Computed values

3C-AlN, +1.6% strain applied along the [111] axis
functional: PBEsol
calculated band gap: 3.1 eV
measured: unstrained AlN (zincblende, F-43m): band gap = 5.34 eV